Computed values

Calculations on Ta$_5$CN$_4$(010) (Amm2, no. 38) with r2SCAN meta-GGA yield a γ$_{surf}$ of 3.07 J/m2.

With r2SCAN+rVV10, we obtain for the (301) surface of Ba4Sb2Te (I-42d) a γ$_{surf}$ of 0.67 J/m2.

With r2SCAN meta-GGA, we obtain for Ga$_9$Cu$_2$Ir$_4$(10-10) (R3, no. 146) a γ$_{surf}$ of 1.30 J/m2.

With r2SCAN meta-GGA, we obtain for CuMgAs(331) (F-43m, no. 216) a γ$_{surf}$ of 0.78 J/m2.

Calculations on Pd$_2$Sc(112) (I4/mmm, no. 139) with r2SCAN meta-GGA yield a γ$_{surf}$ of 1.38 J/m2.

Calculations on the (101) surface of YCuAs2 (P4/nmm) with r2SCAN+rVV10 yield a γ$_{surf}$ of 1.26 J/m2.

With r2SCAN meta-GGA, we obtain for SnPd(20-21) (P6$_3$/mmc, no. 194) a γ$_{surf}$ of 0.97 J/m2.

With r2SCAN+rVV10, we obtain for AlGa$_5$Sb$_5$As(011) (Pmm2, no. 25) a γ$_{surf}$ of 0.78 J/m2.

With r2SCAN+rVV10, we obtain for GaGeSe$_4$(213) (I-42m, no. 121) a γ$_{surf}$ of 0.30 J/m2.

Calculations on Zn$_3$Co(21-30) (P6$_3$/mmc, no. 194) with r2SCAN+rVV10 yield a γ$_{surf}$ of 1.50 J/m2.

With r2SCAN meta-GGA, we obtain for Ru$_4$Nd$_3$CaO$_{12}$(101) (Pm, no. 6) a γ$_{surf}$ of 1.58 J/m2.

With r2SCAN meta-GGA, we obtain for the (001) surface of Zr4Pt13Au3 (C2/m) a γ$_{surf}$ of 1.05 J/m2.

Calculations on Ir$_{15}$TbLa$_{16}$O$_{48}$(100) (P1, no. 1) with r2SCAN meta-GGA (remark: may be polar) yield a γ$_{surf}$ of 1.33 J/m2.

With r2SCAN meta-GGA, we obtain for the (001) surface of TiZnGa2 (P4/mmm) a γ$_{surf}$ of 1.44 J/m2.

With r2SCAN meta-GGA, we obtain for AlScCa$_2$O$_5$(120) (Pnma, no. 62) a γ$_{surf}$ of 1.54 J/m2.

With r2SCAN meta-GGA, we obtain for Zr$_2$BN(01-15) (R-3m, no. 166) a γ$_{surf}$ of 2.10 J/m2.